Computed values

* one Ta atom on a perfect, vacancy-free 1H-WSe2 ML sheet (freestanding): RPBE on r2SCAN+rVV10 geometries (remark: not checked against measurements; the highest hop lies on one face, not in the crossing; assumes that the spin changes freely; a lower state that displaces an atom of the sheet isn't counted) through-plane migration barrier across the sheet from the deepest site 1.08 eV
* the gas-phase dissociative electron attachment e⁻ + Mo(EtCp)2H2 → Mo(EtCp)2H⁻ + H: r2SCAN-D4//ωB97X-D3(BJ) (remark: not checked against measurements) thermochemical threshold at 0 K 2.11 eV